Calculated properties

Formula & Case & Theory & Remark & Result \\
\hline
a-Si$_3$N$_4$ with an areal density of 4.3 per nm² for NH$_2$ and 4.3 per nm² for NH & reaction C2H2N3* + H2O → triazole + OH* at a full inhibitor layer of 1,2,4-triazole (bound by triazole + NH2* → C2H2N3* + NH3; 3.4 per nm²), 1.16 nm² periodic slab, gas held at 10 Pa & transition-state theory on rev-vdW-DF2//r²SCAN+rVV10 & r2SCAN+rVV10 missed its lab check on layers' densities and losses; a higher saddle may lie on the way; a lower path may exist; its edge-sharing tetrahedra may be unusually reactive; one patch of a glass that a learned potential made; the loss may only thin the layer; the slab has a lower form & log10(r$_{net}$ / s⁻¹) per site at 150 °C, competing reactions neglected -18.3; log10(r$_{net}$ / s⁻¹) per site at 250 °C, competing reactions neglected -14.8; log10(r$_{net}$ / s⁻¹) per site at 350 °C, competing reactions neglected -12.4; log10(r$_{net}$ / s⁻¹) per site at 450 °C, competing reactions neglected -10.7 \\
amorphous HfO$_2$ film surface with an areal OH density of 6.7/nm² & reaction SiMe2(C2H4CF3)(NMe2) → SiMe2(C2H4CF3)* + NMe2* (SiMe2(C2H4CF3)(NMe2) = (dimethylamino)dimethyl(3,3,3-trifluoropropyl)silane), 1.19 nm² surface unit cell & r²SCAN+rVV10 & this method missed its lab check on barriers; one patch of a glass that a learned potential made; other bonds change too; the saddle covers only part of the step & E$_a$ from the adsorbed state 0.87 eV; ΔE$_{TS}$ (vs. separated reactants) -0.49 eV \\
amorphous Al$_2$O$_3$ film surface with an areal OH density of 7.2/nm² & reaction Si2H6 → SiH2(SiH3)* + H* (with one of the surface's OH pulled off it and onto the Si, so that the unit has no bond to the surface), 1.11 nm² periodic slab, gas held at 10 Pa & transition-state theory on r²SCAN+rVV10 & this method missed its lab check on sticking probabilities; a lower path may exist; includes a surface proton's move; one patch of a glass that a learned potential made; the saddle may be that of another motion; the slab has a lower form; with estimated vibrations & log10 of the prefactor of the reaction from the adsorbed state in s⁻¹ at 250 °C 11.6; log10 of the first-order rate constant for reaction of the adsorbed species, in s⁻¹, at 250 °C -1.1 \\
clean Ru(0001) & reaction [C2H3O2]* + Ru(acac)3 → acac* + [C2H3O2]Ru(acac)2* (Ru(acac)3 = tris(acetylacetonato)ruthenium) at a full inhibitor layer of acetic acid (bound by AcOH → C2H3O2* + ½ H2; 7.6 per nm²), less one molecule per cell,, 1.57 nm² periodic slab, gas held at 10 Pa & transition-state theory on rev-vdW-DF2//r²SCAN+rVV10 & not checked against measurements; from a constrained structure, not a true saddle; its electronic state is in doubt; the final products' energy is unknown; with estimated vibrations & log10(r$_{net}$ / s⁻¹) per site at 150 °C, competing reactions neglected -68.2; log10(r$_{net}$ / s⁻¹) per site at 250 °C, competing reactions neglected -56.6; log10(r$_{net}$ / s⁻¹) per site at 350 °C, competing reactions neglected -48.6 \\